{"compound": "η-AuSn4", "space_group": "Ccce, No. 68", "system": "+1.6% biaxial strain in the (010) plane, other dimensions held", "method": "r²SCAN", "average nearest-neighbor distance [Å]": 2.913, "minimum first-shell coordination distance d_min of Sn [Å]": 2.913, "longest Sn–X distance (X = first-shell neighbor) [Å]": 3.106}
{"compound": "KYLuF7", "space_group": "Amm2, No. 38", "method": "HSE12", "calculated minimum direct energy gap [eV]": 9.244}